DFT results

Compound & Symmetry & Case & Method & Result \\
\hline
YAu3Ga2 & P-1 & neutral Ga interstitial, 24-atom cell & HISS & average DOS within approximately ±0.4 eV of the Fermi level 0.260 states/eV per atom \\
Zr$_{4}$SnC$_{2}$Se(11$\bar{2}$0) surface & P$\bar{6}$m2 & 5.1 Å thick layer & DFT-r2SCAN & work function 3.4 eV \\